{"compound": "Cs2AuBiI6", "space_group": "P4/mmm", "system": "fixed Cs2AuInI6 cell", "method": "PBEsol", "remark": "doubtful", "density of states within about 0.2 eV of the Fermi energy [states/eV per atom]": 0.152}
{"compound": "ZrTiSe2Te2", "space_group": "P2/m", "system": "(001) biaxial strain, ε = -2.4%", "method": "LAK", "density of states within about 0.2 eV of the Fermi energy [states/eV per atom]": 0.239}
{"compound": "ZrTi2CrC4", "space_group": "C2/m", "method": "LDA", "density of states within about 0.2 eV of the Fermi energy [states/eV per atom]": 0.495, "spin polarization near the Fermi level [%]": 27.04, "largest local spin magnetic moment μ_spin [μB]": 0.719}
{"compound": "face-centered cubic Tl", "method": "LDA+SOC", "density of states within about 0.2 eV of the Fermi energy [states/eV per atom]": 0.556, "avg. Fermi velocity vF [10⁵ m/s]": 10.76}
{"compound": "TaNbS3Se", "space_group": "P3m1", "method": "PBE+D3(BJ)", "density of states within about 0.2 eV of the Fermi energy [states/eV per atom]": 0.820}
{"compound": "Zr3CN", "space_group": "R-3", "system": "uniaxial strain ∥ [0001]: -0.8%", "method": "PBEsol", "density of states within about 0.2 eV of the Fermi energy [states/eV per atom]": 0.729, "energy difference ΔE with respect to the unstrained lattice [meV/atom]": 0.852, "uniaxial stress (tension positive) [GPa]": -2.318}
{"compound": "Pb2ZrNbO6", "space_group": "P4/mmm", "system": "at p = 12 GPa", "method": "LDA", "density of states within about 0.2 eV of the Fermi energy [states/eV per atom]": 0.417}
{"compound": "CoNiAl2", "space_group": "Cmmm", "method": "WC", "density of states within about 0.2 eV of the Fermi energy [states/eV per atom]": 0.629}
{"compound": "WVSi2", "space_group": "Pmm2", "system": "+3.6% (010) biaxial strain, out-of-plane dimension fixed", "method": "PBEsol+SOC", "density of states within about 0.2 eV of the Fermi energy [states/eV per atom]": 0.654, "avg. Fermi velocity vF [10⁵ m/s]": 3.127}
{"compound": "Ti2CoAl", "space_group": "P4/mmm", "method": "PBEsol", "density of states within about 0.2 eV of the Fermi energy [states/eV per atom]": 1.211, "avg. Fermi velocity vF [10⁵ m/s]": 1.796, "spin polarization near the Fermi level [%]": 6.74, "largest local spin magnetic moment μ_spin [μB]": 0.265}
{"compound": "hcp Cu", "space_group": "P63/mmc", "system": "at p = 3 GPa", "method": "r2SCAN", "density of states within about 0.2 eV of the Fermi energy [states/eV per atom]": 0.296}
{"compound": "ZrTiWSi6", "space_group": "P2", "system": "(001) biaxial strain, ε = -1.5%", "method": "rev-vdW-DF2", "density of states within about 0.2 eV of the Fermi energy [states/eV per atom]": 0.244}